Calculated properties

Rb₂PbSn₂Se₄ (space group No. 12)
functional: HSE06
E_f: -0.77 eV atom⁻¹

LiZrRhGe (space group F-43m)
functional: RPA@r2SCAN
remark: doubtful: it includes the strain energy of another functional's geometry
E_f: -0.78 eV atom⁻¹

MoCu₃ (space group No. 194)
functional: r2SCAN
E_f: 0.37 eV atom⁻¹

CuFePb (space group No. 129)
functional: SCAN+rVV10
remark: doubtful: it includes the strain energy of another functional's geometry
E_f: 0.23 eV atom⁻¹

Ti2TaNbCo12 (space group P4/mmm)
functional: PBEsol
E_f: -0.27 eV atom⁻¹

NbSn3Se7Te (space group P3m1)
functional: rev-vdW-DF2
E_f: -0.25 eV atom⁻¹

Mn₆O (space group No. 162)
functional: TM
E_f: -0.12 eV atom⁻¹

LaYNi4Ga2 (space group P-6m2)
functional: WC
E_f: -0.54 eV atom⁻¹

BiInSe₃ (space group No. 160)
functional: WC
remark: doubtful: it includes the strain energy of another functional's geometry
E_f: -0.43 eV atom⁻¹

Zn4SSe3 (space group Pmn21)
functional: PBEsol
E_f: -0.70 eV atom⁻¹

NpRu₂Si₂ (space group No. 139)
functional: r2SCAN
E_f: -0.85 eV atom⁻¹

In₃AlN₃P (space group No. 156)
functional: r2SCAN+D3(BJ)
remark: doubtful: it includes the strain energy of another functional's geometry
E_f: -0.32 eV atom⁻¹

Sr2LaNbO6 (space group C2/m)
functional: rVV10
remark: doubtful: it includes the strain energy of another functional's geometry
E_f: -3.19 eV atom⁻¹

HfFe₄Cu (space group No. 216)
functional: PET-OMat-S (machine-learned potential)
E_f: -0.10 eV atom⁻¹

Zr₂Rh₄CoNi (space group No. 65)
functional: MACE-MPA-0 (machine-learned potential)
E_f: -0.56 eV atom⁻¹

Ba₂CoLiN (space group No. 123)
functional: r2SCAN
E_f: -0.20 eV atom⁻¹